hydroxylated monoclinic ZrO$_2$($\bar{1}$11) with 4.5 bridging OH/nm², reaction O-H* + SiH2(NEt2)2 → O-SiH2(NEt2)* + HNEt2 (first ligand exchange), 1.33 nm² cell by r2SCAN+rVV10 (remark: this method missed its lab check on barriers; a higher saddle may lie on the way; the path ends above the lowest product, and the step's own rise may be far lower) -> overall energy barrier including desorption (largest rise from any state to a later one) 1.31 eV
amorphous GaZnO_x (Ga/Zn = 1/1), O atom (bonded to 1 Ga and 3 Zn; 3.24 Å from the defect) at interstitial H (charge +1; as a hydroxyl; nearest metals Ga at 2.4 Å, Ga at 2.5 Å, Zn at 2.8 Å, Zn at 2.8 Å and Ga at 3.0 Å) by HSE06 on r2SCAN geometries (remark: such values missed their lab check; a learned potential made the glass; the sign means little, as η is near 1) -> C_Q (e²qQ/h) of ¹⁷O -2.03 MHz
hydroxylated monoclinic HfO$_2$ ($\bar{1}$11) facet with 2.3 terminal OH and 2.3 μ-OH groups per nm², F atom (bonded to C) of intact adsorbed CF2, coverage 0.76 per nm² by PBEsol ΔSCF on r2SCAN+rVV10 geometries (remark: its lab check passed, but had no case like this; at best metastable, as a reacted form is lower; a bond of the surface opens) -> F 1s core ionization energy (relative to the vacuum level of the surface with no adsorbate, calibrated using one experimental peak) 691.30 eV
gas-phase oxidative insertion of Rh(Me-amd)(CO) into CH$_4$ to form RhH(Me-amd)(CH$_3$)(CO), Me-amd: N,N'-dimethylacetamidinate by ωB97X-D3(BJ) -> distance in the product between the formerly bonded C and H atoms 2.42 Å, Mayer bond order (MBO) of the cleaved C–H bond in the product 0.05, length of the newly formed Rh–C bond in the product 2.05 Å, Rh–C Mayer bond order in the product (new bond) 0.96, length of the newly formed Rh–H bond in the product 1.50 Å, Rh–H Mayer bond order in the product (new bond) 0.96
extra cobalt atom in phosphosilicate glass with a 1:8 P-to-Si ratio, charge 0, mean over cells' lowest sites by DFT-r2SCAN (remark: this method missed its lab check; the glass is a bond-switching model) -> nearest-neighbor distance of Co 1.87 Å
CdS in F$\bar{4}$3m, in shear on (111) along [1-10], other stresses relaxed by DFT-r2SCAN -> bond distance r_Cd–S (bond with the largest elongation, shear strain 0%) 2.544 Å, bond distance r_Cd–S (bond with the largest elongation, shear strain 1.4%) 2.544 Å, bond distance r_Cd–S (bond with the largest elongation, shear strain 3.5%) 2.545 Å, bond distance r_Cd–S (bond with the largest elongation, shear strain 7%) 2.546 Å, bond distance r_Cd–S (bond with the largest elongation, shear strain 10.5%) 2.548 Å, bond distance r_Cd–S (bond with the largest elongation, shear strain 14%) 2.552 Å
CoCp2 adsorbed on fluorinated rutile TiO2(110), with 5.2 terminal F and 5.2 bridging F per nm², coverage 0.87 per nm², intact by rev-vdW-DF2//r2SCAN+rVV10 (remark: not checked against measurements; a self-trapped state could be lower; the gap nearly closes, so it's sensitive to the cell and method; depends on the slab's thickness; the surface is metastable, as it has a lower form) -> adsorption energy (negative if bound) -2.73 eV
reaction H$_2$O + Sc(OH)$_2$(NHScF$_2$(H$_2$O))(H$_2$O) → Sc(OH)$_2$(NH$_2$)(H$_2$O) + ScF$_2$(OH)(H$_2$O) in water, undissociated molecules at 1 mol/L in pure water, no explicit solvent by ωB97M-V/SMD//B3LYP-D4 (remark: checked against only a few measurements) -> ΔG of reaction (25 °C) -51.0 kJ/mol, Δ$_r$E (electronic) -22.0 kJ/mol
hafnon (HfSiO$_4$), Mn incorporated on the Hf sublattice (Mn$_{\mathrm{Hf}}$), charge +2, spin 5/2, about Cs symmetry, nucleus: Si with 4 O at 1.60 to 1.64 Å, 3.51 Å from the atom with the most spin by r2SCAN on HSE06 geometries (remark: the isotropic part lacks core polarization) -> ²⁹Si Fermi contact term 9.15 MHz, anisotropic ²⁹Si hyperfine constant b (A∥ = a + 2b) 0.30 MHz
Si(100)-(2×1), with one H on each dimer atom, etch step (*Si)SiCl3 + Cl(g) → *Si• + SiCl4(g) (Cl• breaking the last Si-Si back bond; once the site has reacted with 2 HCl), 1.18 nm² cell by RPBE//r2SCAN+rVV10 (remark: r2SCAN+rVV10 missed its lab check on barriers; a barrierless path may exist; semilocal DFT tends to lower or remove radicals' barriers; the path was followed in a higher electronic state) -> activation energy from the adsorbed state 0.36 eV, backward barrier from the adsorbed product state 2.99 eV, overall barrier including desorption (largest rise from any state to a later one) 0.36 eV
wurtzite AlN in P6$_3$mc, B–H complex (B$_{\mathrm{Al}}$–H$_{\mathrm{i}}$), net spin 1 μB at charge 0 and 0 μB at charge -1, in a metastable form at charge -1 by HISS (remark: one charge is never the lowest (negative U); this method missed its lab check) -> (0/−1) acceptor level above the valence band 5.47 eV, (0/−1) acceptor level below the conduction band 1.14 eV
amorphous InZnO_x (In/Zn = 2/1), In atom (bonded to 4 O; 3.70 Å from the defect) at an O vacancy holding two H (charge 0; as two H on metals; the missing O was bonded to 4 In; nearest metals In at 1.7 Å, In at 2.4 Å, In at 2.4 Å, In at 2.8 Å and Zn at 3.7 Å) by DFT-r2SCAN (remark: not checked against measurements; a learned potential made the glass; includes a lasting rearrangement of the glass; with the core hole its sign may differ) -> initial-state indium 1s core-electron binding energy minus its mean value in the film without defects 0.65 eV, initial-state In 1s core-level binding energy shift relative to the same atom in the defect-free structure 0.27 eV